compound, symmetry, system, lab value, theory, remark, result
rhombohedral Ti2AlC (11-20) surface, #160, 6.1 Å slab, -, r²SCAN+D3(BJ)-ATM, -, density of states within about 0.2 eV of the Fermi level 0.771 states/eV per atom
L21 TiNi2Sn, -, "substitutional tantalum impurity at the titanium site, site fraction 1/8", -, optPBE-vdW, -, substitution energy 0.92 eV
tetragonal SrNbO3 (100) surface, -, 5.7 Å slab, -, DFT (r2SCAN), -, surface energy 1.38 J/m²
ScOF, Pnma, "P substituting for O, 1 in 16", -, AM05, -, net spin moment of the cell 1 μB; largest spin moment on one atom 0.644 μB
orthorhombic ordered Cs0.5Rb0.5F2, #65, -, -, hybrid DFT (HSE06), -, calculated band gap 0.00 eV
tetragonal Ti4IrAu, #123, -, -, BLYP, -, calculated band gap 0.00 eV
monoclinic BeZn2Hg2Te5, #6, -, -, WC, doubtful: it includes the strain energy of another functional's geometry, energy of mixing from BeZn4Te5 and BeHg4Te5 in the R3m structure 7.766 meV/atom
Ni6HfGe4, P-6m2, "neutral Ni vacancy (11-fold site), 33-atom cell, from the pure elements", -, DFT (r2SCAN), -, formation energy 1.08 eV
tetragonal ordered Ge0.5Si2.5N4, #82, "neutral silicon vacancy (site 1 of 2), 28-atom supercell", -, DFT (PBEsol), doubtful: the cell isn't fully relaxed, net spin moment of the cell 4 μB; largest spin moment on one atom 0.452 μB
orthorhombic Cd2GeSe4, #42, -, -, GLLB-SC, -, calculated band gap 2.49 eV
monoclinic YFeF6, #12, "freestanding sheet, 1-layer slab", -, r²SCAN+rVV10, -, calculated band gap 2.79 eV
orthorhombic SrCdH4F8, #22, -, -, hybrid DFT (HSE06), -, calculated band gap 7.94 eV
CaSn2Br6, C2/m, "sheet, 3 layers", -, DFT (LDA), -, electron effective mass 0.42 electron masses
NbS2H, -, "substitutional selenium impurity at the sulfur site in a sheet, site fraction 1/18", -, DFT (r2SCAN), -, substitution energy 0.24 eV
Mg2Co3CuO8, R3m, "neutral Cu-on-Mg antisite (4-fold site), 28-atom cell", -, DFT (PBEsol), -, net spin moment of the cell 5 μB; largest spin moment on one atom 0.446 μB
tetragonal TiCuGeSi, #129, "neutral silicon on the copper site, 32-atom supercell", -, DFT (LDA), -, density of states within about 0.4 eV of the Fermi level 0.311 states/eV per atom
orthorhombic Co4NiAg3, #65, -, -, DFT (PBEsol), -, elastic Debye temperature 361.3 K
rhombohedral ordered Hf0.5Ti0.5Ni (11-20) surface, #166, 8.3 Å slab, -, DFT (LDA), doubtful: it includes the strain energy of another functional's geometry, surface energy 2.18 J/m²
trigonal Zr4CSb2As, #164, -, -, PET-OMAD-S (machine-learned potential), -, bulk modulus 126 GPa
rhombohedral ScRu2CoGa4, #166, "substitutional iron impurity at the cobalt site, site fraction 1/4", -, DFT (PBEsol), -, density of states within about 0.4 eV of the Fermi level 0.525 states/eV per atom
CrB-type ScSi, -, "substitutional hafnium impurity at the scandium site, site fraction 1/14", -, DFT (PBEsol), -, density of states within about 0.4 eV of the Fermi level 0.516 states/eV per atom
monoclinic InClBr2, #5, "freestanding sheet, 2 monolayers", -, PET-OMAD-S+D3(BJ) (machine-learned potential), -, cleavage energy 0.29 J/m²
monoclinic Ba2LuScAu2Te6, #12, -, -, SevenNet-l3i5 (machine-learned potential), -, formation energy -1.17 eV per atom
orthorhombic Nb4Mo3Rh, #47, "substitutional tungsten impurity at the niobium site (next to 4 Mo and 4 Rh), site fraction 1/16", -, r²SCAN+SOC, doubtful: it includes the strain energy of another functional's geometry, substitution energy 0.80 eV
rhombohedral IrAlF6, #148, "neutral fluorine vacancy, 32-atom supercell", -, DFT (PBEsol), -, net spin moment of the cell 1 μB; largest spin moment on one atom 0.506 μB
monoclinic ZrWMoN2 (010) surface, #9, 7.8 Å slab, -, TM, -, calculated band gap 0.00 eV
hexagonal GeSb4Te7, P-3m1, -, "GeSb4Te7 (amorphous): optical gap 0.5 eV (film, optical transmission)", vdW-DF3-opt2, -, calculated widest gap near the Fermi level 0.276 eV; calculated gap between filled and empty levels 0.276 eV
hexagonal Lu5Rh3, #193, -, -, DFT (PBEsol), -, density of states within about 0.4 eV of the Fermi level 0.671 states/eV per atom
HfZr4Ag, P4/mmm, "neutral C interstitial, 24-atom cell", -, optB88-vdW, -, density of states within about 0.4 eV of the Fermi level 1.005 states/eV per atom
Sc3NiAl3Si2, P-62m, "(10-10) surface, 11.3 Å film", -, DFT (LDA), -, density of states within about 0.2 eV of the Fermi level 0.370 states/eV per atom
triclinic Pb2SnS2Se, #1, "substitutional phosphorus impurity at the selenium site (next to 3 Pb and 3 Sn), site fraction 1/6", -, hybrid DFT (HSE06), -, calculated gap between filled and empty levels 0.000 eV
Ba2YPdO6, Fm-3m, "Zr substituting for Y, 1 in 4", -, DFT (r2SCAN), -, lattice constant a 8.308 Å; mean distance from the doped site to its 6 nearest neighbours 2.106 Å; change in volume per atom -1.384 %